| formula | space group | case | method | remark | result |
|---|---|---|---|---|---|
| gaseous ZrCl3(O2CH) | - | name: trichloro(formato)zirconium | CCSD(T)//ωB97X-D3(BJ) | not checked against measurements | first vertical ionization energy 11.61 eV; adiabatic IE 10.69 eV; EA_vert 0.94 eV; EA_adiab 1.42 eV; anion VDE 1.92 eV |
| Mo(PF<sub>3</sub>)<sub>6</sub> adsorbed on the Mo(110) surface precovered with 1.7 × 10^14 PF<sub>3</sub>/cm² | - | 1.75 nm² cell | rev-vdW-DF2 | this method missed its lab check on clean surfaces | energy of adsorption (negative = exothermic) -0.61 eV; ΔΔE_ads vs. clean surface (positive = weaker binding) -0.17 eV |
| aqueous oxidation of the Si-H bond of Si-H at a corner of a ten-atom cage cut from silicon and capped with H, as on a (111) face (a cluster model of silicon) by H2O2 with HF | - | 3 further explicit waters, etchant at 1 mol/L, its parts already together, one-step oxidation | LC-ωPBE-D3(BJ)/SMD//B3LYP-D4 | this method missed its lab check; the change with temperature is unreliable | decadic logarithm of the Eyring–Polanyi rate per bond in s⁻¹ at 80 °C with the pre-formed etchant complex at 1 mol dm⁻³ -13.3 |
| ZrHfO<sub>4</sub> | Pc, No. 7 | oxygen–zirconium divacancy (V<sub>O</sub>–V<sub>Zr</sub>), on the O site with 1 Hf + 2 Zr neighbours at a mean 2.11 Å, net spin 1 μB at charge -1 and 0 μB at charge -2 | HISS + one-dimensional multiphonon theory with HSE06 coupling | one charge is never the lowest (negative U); the host also self-traps holes; from an extrapolated curve; near or past the s-wave limit, so it only shows fast capture; such values missed their lab check badly, and real capture can be far faster | hole trapping cross-section at 300 K, direct multiphonon mechanism, trap charge -2 before capture 6.4e-14 cm² |
| CH<sub>2</sub>CNHCH* dissociation to CH<sub>2</sub>CNHC* + H* at the (111) surface of nickel | - | - | harmonic transition-state theory on RPBE//rev-vdW-DF2 | - | log10 of the forward rate coefficient in s⁻¹ at 200 °C 5.2; log10 of the forward rate coefficient in s⁻¹ at 300 °C 6.6; log10 of the forward rate coefficient in s⁻¹ at 400 °C 7.6; log₁₀(k_−1/s⁻¹), reverse step, per site with θ = 1 for each reacting adsorbate, T = 300 °C 7.4 |
| monoclinic ZrO<sub>2</sub> | - | nitrogen-on-oxygen substitution paired with a titanium-on-zirconium substitution (N<sub>O</sub>–Ti<sub>Zr</sub>), charge -1, on the O site with 4 Zr at 2.15 to 2.27 Å, atom: Zr with 6 O at 2.06 to 2.28 Å and 1 N at 2.17 Å, 2.2 Å from the defect | DFT-r2SCAN | - | ground-state Bader charge of Zr 2.60 e; Bader charge difference Δq of Zr (defective minus pristine crystal) -0.06 e |
| amorphous SiO2 with 4.1 OH per nm² | - | reaction O-H* + SiH3Cl → O-SiH3* + HCl (first ligand exchange), 1.45 nm² cell | transition-state theory on HSE06-D3(BJ)//r²SCAN+rVV10 with a CCSD(T) cluster correction | r2SCAN+rVV10 missed its lab check on barriers; one patch of a glass that a learned potential made | log10 of the reaction rate per free site (s⁻¹) from the gas phase at 1 Torr and 100 °C -7.6; log10 of the reaction rate per free site (s⁻¹) from the gas phase at 1 Torr and 200 °C -5.8; log10 of the reaction rate per free site (s⁻¹) from the gas phase at 1 Torr and 300 °C -4.6; log10 of the reaction rate per free site (s⁻¹) from the gas phase at 1 Torr and 400 °C -3.7; common logarithm of the rate coefficient in s⁻¹ for reaction from the adsorbed state at T = 100 °C -4.9; common logarithm of the rate coefficient in s⁻¹ for reaction from the adsorbed state at T = 200 °C -1.5 |
| RuF5 adsorbate on RuSi(110) in the CsCl structure, terminated by both Ru and Si, carrying 14.4 preadsorbed Si per nm² | - | A = 0.97 nm² | rev-vdW-DF2 | an adsorbed state may be short-lived; it may split as it lands | shortest Ru–Si bond length between adsorbate and surface 2.40 angstrom; shortest F–Si bond length between adsorbate and surface 1.75 angstrom; max. Ru-F bond length (adsorbate) 2.17 angstrom |
| diamond cubic Si | Fd-3m | B on Si's site next to Se on Si's site, charge 0, spin 1/2, about Cs symmetry, nucleus: Si with 3 Si at 2.34 to 2.35 Å and 1 Se at 2.53 Å, with the most spin, mean of 2 alike | DD-PBE0 on HSE06 geometries | probably depends on the cell's size; the isotropic part lacks core polarization | ²⁹Si isotropic hyperfine coupling constant -20.8 MHz; ²⁹Si anisotropic HFCC A<sub>aniso</sub> (A∥ = A<sub>iso</sub> + 2A_aniso) -11.1 MHz |
| theta-Al<sub>2</sub>O<sub>3</sub> | C2/m, No. 12 | gallium-on-aluminum substitution paired with a vacancy on the oxygen sublattice (Ga<sub>Al</sub>–V<sub>O</sub>), charge -1, spin 1/2, on the Al site with 4 O at a mean 1.77 Å and the O site with 3 Al at a mean 1.79 Å, about C1 symmetry, nucleus: Ga with 3 O at 1.91 to 1.99 Å and 1 Al at 2.42 Å, part of the defect, 3.11 Å from the atom with the most spin | DFT-HSE06 | - | ⁶⁹Ga nuclear quadrupole coupling eQV_zz/h -48.1 MHz; asymmetry of the EFG tensor 0.54; atomic spin population (Voronoi partitioning) 0.166 electrons; s-projected spin magnetization within the atom's PAW sphere 0.093 electrons; p-projected spin magnetization within the atom's PAW sphere 0.035 electrons; N<sub>d</sub>↑ − N<sub>d</sub>↓ in the atom's PAW sphere 0.009 electrons |
| 4H-SiC | - | phosphorus-on-carbon substitution paired with a phosphorus-on-silicon substitution (P<sub>C</sub>–P<sub>Si</sub>), 4H polytype, charge +1, spin 1/2, on the hexagonal site of C and the quasi-cubic site of Si, about Cs symmetry, nucleus: Si with 4 C at 1.87 to 1.91 Å, 3.11 Å from the atom with the most spin, mean of 2 alike | DFT-HSE06 | this charge is never the stable one; rough, as it's sensitive to the k-mesh; the isotropic part lacks core polarization | smallest-magnitude principal value of the ²⁹Si hyperfine tensor -15.5 MHz; ²⁹Si hyperfine parameter A<sub>2</sub> (principal values ordered by magnitude) -15.8 MHz; largest-magnitude principal component of A(²⁹Si) -19.3 MHz |
| the reaction RuOF4* → RuOF3* + F* on Ru(0001) precovered with 11.8 F per nm² | - | 1.02 nm² cell | optB88-vdW//rev-vdW-DF2 | the same calculation in rev-vdW-DF2 missed its lab check on clean surfaces' barriers | E<sub>TS</sub> − E<sub>IS</sub>, with the adsorbed reactant as initial state 1.13 eV; transition-state energy referenced to the vapour-phase reactant 0.76 eV |
| IrCl3 adsorbed on Si-terminated IrSi(011) (axes b < a < c) with 8.3 I per nm² adsorbed beforehand | - | A = 1.57 nm² | r²SCAN+rVV10//rev-vdW-DF2 | the same calculation in rev-vdW-DF2 missed its lab check on clean surfaces; the layer rearranges into a higher form than its reference, and a lower one may exist; it may split as it lands | energy of adsorption (negative = exothermic) -2.65 eV |
| SiHI2 adsorbed on Si-terminated C54-TiSi2(111) precovered with 8.8 Br per nm² | - | 1.36 nm² cell | rev-vdW-DF2 | the surface itself rearranges; the layer rearranges into a lower form than its reference; an adsorbed state may be short-lived; the layer has a lower arrangement that the search missed; the search may have missed a lower arrangement of the layer; may include a further rebuilding of the surface; the layer is metastable | minimum Si-Si bond length between adsorbate and surface 2.44 angstrom; max. I-Si bond length (adsorbate) 2.49 angstrom; Si–H bond distance in the adsorbate 1.49 angstrom |
| 2H-AlN | - | sulfur-on-nitrogen substitution paired with a vacancy on the nitrogen sublattice (S<sub>N</sub>–V<sub>N</sub>), charge -1, spin 1/2, about C1 symmetry, nucleus: Al with 4 N at 1.86 to 1.90 Å, 6.07 Å from the atom with the most spin | r²SCAN on HSE06 geometries | the isotropic part lacks core polarization | ²⁷Al isotropic hyperfine coupling constant 24.9 MHz; ²⁷Al anisotropic hyperfine constant b (A∥ = a + 2b) 1.64 MHz |
| silicon-doped GaP (F-43m) with a dopant concentration of 7.7×10²⁰ atoms/cm³ (3.12% of the phosphorus replaced) | - | periodic array of neutral dopants, at the undoped r2SCAN lattice, no spin-orbit coupling | DFT-r2SCAN | not checked against measurements | energy separation of the L valley from the lowest conduction band minimum in the undoped crystal 0.184 eV; L-valley energy relative to the conduction band edge (doped minus undoped) 0.006 eV; undoped-host Γ-valley offset E<sub>Γ</sub> − E<sub>c</sub> 0.486 eV; doping shift ΔE<sub>Γ</sub> − ΔE<sub>c</sub> of the CB valley at Γ relative to the band edge 0.107 eV |
| SiH3 adsorbed on Si-terminated tetragonal WSi2(112) precovered with 7.2 Si per nm² | - | 1.24 nm² cell | optB88-vdW//rev-vdW-DF2 | the same calculation in rev-vdW-DF2 missed its lab check on clean surfaces; the surface itself rearranges; an adsorbed state may be short-lived | ΔΔE_ads vs. clean surface (positive = weaker binding) 0.16 eV |
| Si dangling bond with two Si and one O back bonds near the Si(001)/HfO<sub>2</sub> interface | - | 0.4 Å into the Si from interface 1, the upper (001) face of Si against HfO2, total charge 0, reaction: Si• + H2O → Si-OH + H | DFT-r2SCAN | one path at one site in one model; the released atom ends up bonded, not free; HSE06 and r2SCAN have different tops; not checked against measurements | transition-state energy relative to the isolated neutral dangling bond and gas-phase H<sub>2</sub>O 0.93 eV |
| MgO | Fm-3m, No. 225 | gallium-on-magnesium substitution paired with a lithium-on-magnesium substitution (Ga<sub>Mg</sub>–Li<sub>Mg</sub>), charge -1, spin 1/2, about C2v symmetry, nucleus: O with 5 Mg at 2.05 to 2.12 Å and 1 Ga at 2.18 Å, 2.18 Å from the atom with the most spin, mean of 2 alike | DFT-HSE06 | this charge is never the stable one | ¹⁷O isotropic hyperfine coupling constant -121 MHz; ¹⁷O anisotropic HFCC A<sub>aniso</sub> (A∥ = A<sub>iso</sub> + 2A_aniso) -10.6 MHz; ¹⁷O quadrupolar coupling constant C<sub>Q</sub> -1.08 MHz; asymmetry of the EFG tensor 0.01; atomic spin population (Voronoi partitioning) 0.075 electrons; s-projected spin magnetization within the atom's PAW sphere 0.013 electrons |
| the reaction C2H5* → CH3CH* + H* on Ir(100) | - | - | rev-vdW-DF2 | this method missed its lab check | E<sub>TS</sub> − E<sub>IS</sub>, with the adsorbed reactant as initial state 0.11 eV |
| (0001) surface of LaF<sub>3</sub> | - | ligand transfer F* + HBr → Br* + HF, which hands Br to a top La atom (originally bonded to 9 F), 1.33 nm² cell | r²SCAN+rVV10 | this method missed its lab check on barriers; a lower path may exist | E(TS) − E(adsorbed state) 0.06 eV; E<sub>TS</sub> − E<sub>separated</sub> reactants -0.45 eV; reverse barrier from the adsorbed products 0.34 eV |
| Ag atom inserted into amorphous La<sub>2</sub>Si<sub>2</sub>O<sub>7</sub> | - | charge +1, Fermi level at mid-gap, mean over cells' lowest sites | HSE06 on r²SCAN geometries | not checked against measurements; a learned potential made the glass; the glass settled further in some cells | solution energy relative to an isolated Ag atom -1.27 eV |
| 4H-SiC (space group P6₃mc) in which Te replaces 6.25% of the Si atoms (3.0×10²¹ cm⁻³) | - | periodic array of neutral dopants, site beside 4 C (quasi-cubic), at the undoped r2SCAN lattice, site symmetry m, no spin-orbit coupling | HSE06 on r²SCAN geometries | not checked against measurements; a negative gap means that bands overlap; its carriers are neither clearly free nor bound | calculated occupied–unoccupied gap of the doped cell on the sampled k-grid -0.250 eV |
| adsorbate-free W (110) facet | - | C atom (bonded to H, 2 C and Mo, and to W of the surface; C-C 1.43 Å, C-Mo 2.26 Å, C-surface W 2.45 Å) of intact adsorbed Mo(C6H6)2, coverage 0.88 per nm² | PBEsol ΔSCF on r²SCAN+rVV10 geometries | its lab check passed, but had no case like this; partly dissociated, with a bond stretched by over 18% | C 1s binding energy (referenced to the Fermi level, calibrated to one measured line) 284.97 eV |
| TiN(001)/m-ZrO<sub>2</sub>(010)/TiN(001) stack with 5.5 extra O atoms per nm² | - | Zr atom (bonded to 8 O at 2.10 to 2.53 Å; bonded to the added O; 2.9 Å into the monoclinic ZrO2(010) from the electrode's outer plane) at interstitial O (2.5 Å into the monoclinic ZrO2(010) from the electrode's outer plane) in a stack | PBEsol ΔSCF on r²SCAN geometries | atoms' shifts narrowly missed their lab check; one small model of the interface; includes a wider rearrangement of the stack; atoms move off their sites; a final state screened by an electron from the metal, up to 1 eV under the poorly screened one; the shift's zero is unsure by a few tenths of an eV | Zr 3d core-level binding-energy shift ΔE<sub>B</sub> from the mean peak position 3 to 5.5 Å from the metal in monoclinic ZrO<sub>2</sub>(010) with the defect absent 0.19 eV; Zr 3d initial-state BE shift relative to the average for atoms between 3 and 5.5 Å from the metal in pristine monoclinic ZrO<sub>2</sub>(010) 0.38 eV; final-state contribution to the Zr 3d core-level shift relative to the average line 3 to 5.5 Å from the metal in defect-free monoclinic ZrO<sub>2</sub>(010) -0.19 eV |
| beta-Ga2O3 | C2/m | Si on Ga's site next to Ti on Ga's site, charge +1, at a 4-fold site of Ga and a 6-fold site of Ga, Cs symmetry, local vibrational mode: the 3rd highest of 4 | DFT-r2SCAN | - | mode kinetic energy fraction on the defect Si 0.32; fraction of the mode's kinetic energy on an O atom 1.65 Å from the defect's Si (larger fraction of 2 such atoms) 0.23; proportion of the vibrational mode's kinetic energy carried by an O neighbour 1.65 Å away from the Si of the defect (lesser share of 2 such neighbours) 0.22; fraction of the mode's kinetic energy on one O atom 1.66 Å from the defect Si atom 0.11 |
| Ni2Al3 | P-3m1 | Cl migration by the interstitial mechanism, in the fastest direction, within the (001) plane, under 1 bar of Cl2, as if the solution stayed dilute and no compound formed | r²SCAN + harmonic transition-state theory | not checked against measurements; the lowest interstitial has a host atom off its site, which may take a high barrier to reach; in the undisturbed crystal it would dissolve less, bind to vacancies much more strongly and perhaps move faster; one hop wasn't confirmed by a DFT saddle, so a barrier may be higher; reaching this path from the most stable site may cost more | log₁₀[Φ/(atoms m⁻¹ s⁻¹)] at 100 °C -24.6; log₁₀[Φ/(atoms m⁻¹ s⁻¹)] at 400 °C -5.6; log₁₀[Φ/(atoms m⁻¹ s⁻¹)] at 800 °C 3.2 |
| a single Co adatom on monolayer h-BN under 1.5% of biaxial tension | - | - | r²SCAN+rVV10 | - | nearest B neighbor distance in the transition-state geometry of the most favorable hop 2.11 angstrom; height above the topmost atom of the clean surface at the saddle point of the lowest-barrier hop 2.08 angstrom; QTAIM (Bader) charge at the saddle point of the lowest-barrier hop 0.11 e; adatom spin moment magnitude (Hirshfeld) at the lowest-barrier hopping saddle point 2.82 μ_B |
| reaction NiCp2* → Ni(Cp)* + (Cp)* on Ni/Si-terminated NiSi(010) (axes b < a < c) | - | - | RPBE//rev-vdW-DF2 | this method puts whole depositions too far uphill; may include a sideways shift of the top layer, which this method favours | ΔE of reaction with adsorbates at infinite separation -1.64 eV |
| amorphous In-Ga-Zn oxide (In:Ga:Zn = 3:1:1) | - | 13 O atoms (those within 4 Å of the defect) at an O vacancy holding one H (charge +1; as H on metal; the missing O was bonded to 2 In and 1 Ga; nearest metals Ga at 1.8 Å, In at 2.1 Å, In at 2.6 Å, In at 3.2 Å and In at 3.7 Å) | DFT-r2SCAN | not checked against measurements; a learned potential made the glass; without the cell's charged background, about 0.2 eV higher per unit of positive charge | mean O 1s ΔBE (initial state, same atoms, defective minus defect-free) 0.15 eV |
| dissociation step *Ti(HBr)NBr → *TiNBr + *HBr on the (100) facet of TiN terminated by both N and Ti | - | - | RPBE//rev-vdW-DF2 | freeing the products takes more than this barrier; a reactant or product has no intact minimum | E<sub>TS</sub> − E<sub>IS</sub>, with the adsorbed reactant as initial state 0.20 eV |
| AlMo<sub>3</sub> | Pm-3n, No. 223 | freestanding 0.61-nm-thick (110)-oriented thin film, 7 atomic layers, both faces Mo-terminated and cut 0.87 Å above the next Al layer | RPBE on rescaled r²SCAN geometries | functionals differ widely on its moments | largest atomic moment, m<sub>max</sub> 0.15 μ_B; lowest signed atom-resolved magnetic moment (positive along the largest moment) 0.00 μ_B; summed site magnetic moments Σm_i per 14-atom cell 0.72 μ_B |